Computed values

With HSE06, we obtain for a V_O-Ga_Sn pair in rutile SnO2 (charge +2, spin 1/2, about Cs symmetry, nucleus: Sn with 6 O at 2.04 to 2.10 Å, 4.85 Å from the atom with the most spin, mean of 2 alike) (remark: the isotropic part lacks core polarization) a smallest-magnitude principal value of the ¹¹⁹Sn hyperfine tensor of 10.9 MHz, an intermediate-magnitude principal value of the ¹¹⁹Sn hyperfine tensor of 12.9 MHz and a largest-magnitude ¹¹⁹Sn A-tensor principal component of 12.9 MHz.